Computed values

O-site F adjacent to Si-site P in alpha-quartz O$_2$Si (space group #154) (charge state -1, total spin 1/2, approximate point group C1) was studied in r²SCAN on HSE06 geometries (remark: this charge is never the stable one), where its spin population summed over all F atoms equals 0.04 electrons, its spin population summed over all O atoms equals 0.29 electrons, its spin population summed over all P atoms equals 0.40 electrons and its spin population summed over all Si atoms equals 0.27 electrons.